Calculated properties

We ran r²SCAN ΔSCF on r²SCAN+rVV10 geometries on a C atom (bonded to 2 O, and to 3 Ru of the surface) of intact adsorbed CO2 on bare Ru(0001) surface (adsorbate coverage of 0.99 per nm²) (remark: not checked against measurements) and found that its C 1s binding energy shift relative to C bonded to 2 O in gas-phase CO2, with the work function of the adsorbate-free surface added is -6.43 eV, its initial-state C 1s CLS vs C bonded to 2 O in CO2(g), after adding Φ of the adsorbate-free surface is -1.00 eV and its C 1s binding-energy shift due to final-state effects, relative to carbon bonded to 2 oxygen atoms in gaseous CO2, after adding the work function of the surface without adsorbates is -5.43 eV. We ran ωB97M-V//ωB97X-D3(BJ) on the product complex of the gas-phase protolysis RuCp2 + HI → RuCpI + CpH (singlet) (remark: not checked against measurements) and found that its enthalpy relative to the separated reactants at 298 K is 21.9 kJ mol⁻¹. When surface decomposition of CH2NH2* to CHNH2* + H* on the Si termination of tetragonal-phase WSi2(112) is calculated with harmonic transition-state theory on r²SCAN+rVV10//rev-vdW-DF2 (remark: the same calculation in rev-vdW-DF2 missed its lab check on barriers; the surface itself rearranges; the barrier may be too low, as DFT didn't follow the whole path), the log10 of the backward rate constant in site⁻¹ s⁻¹ at 300 °C and unit coverages is 4.5. When a Ga atom (neighbours O at 1.78, 1.84 and 1.88 Å; nearest metal In at 3.11 Å; 1.77 Å from the defect) at an O vacancy (charge +1; the missing O was bonded to 2 Ga and 1 Zn; nearest metals Ga at 1.8 Å, Ga at 1.8 Å, Zn at 2.1 Å, Ga at 2.9 Å and Zn at 3.5 Å) in amorphous In-Ga-Zn oxide (In:Ga:Zn = 1:3:2) is calculated with LAK on r²SCAN geometries (remark: not checked against measurements; a learned potential made the glass; the isotropic part lacks core polarization; this form is never the stable one in HSE06), the a_iso for ⁶⁹Ga is 456 MHz, the ⁶⁹Ga principal hyperfine coupling (smallest in magnitude) is 411 MHz, the principal ⁶⁹Ga HFCC (middle in magnitude) is 415 MHz and the largest-magnitude ⁶⁹Ga A-tensor principal component is 543 MHz. We ran rev-vdW-DF2 on B2 adsorbed on Rh(111) and found that its minimum adsorbate–surface B–Rh distance is 1.96 Å and its d_B–B of the adsorbed species is 1.70 Å. When Zr on Al's site in zinc-blende AlAs in F-43m is calculated with DD-RSH-CAM (remark: a further charge may be stable; this method missed its lab check), the highest stable charge state is 1 e and the lowest stable charge state q is 0.00 e. When gas-phase ligand exchange between SiCl(CH3)3 and BH3 to form SiH(CH3)3 and BH2Cl is calculated with ωB97X-D3(BJ), the bond length r(Si–Cl) (reactant 1, reacting bond) is 2.08 Å, the Mayer bond order of the reacting Si-Cl bond in the first reactant is 1.09, the Hirshfeld charge q_Si in reactant 1 is 0.39 e, the length of the reacting B–H bond in the second reactant is 1.20 Å, the BO_Mayer(B–H) of the reacting bond in reactant 2 is 0.98 and the boron partial charge in reactant 2 (Hirshfeld scheme) is 0.18 e. When an In atom (bonded to 6 O at 2.14 to 2.26 Å) (the lower in coupling of 2 such) in amorphous In-Ga-Zn oxide (In:Ga:Zn = 2:1:1) (defect-free, quenched sample 3) is calculated with r²SCAN with semicore states (remark: such values missed their lab check, which had only other elements; a learned potential made the glass), the ¹¹⁵In quadrupole coupling C_Q (eQV_zz/h) is -142 MHz.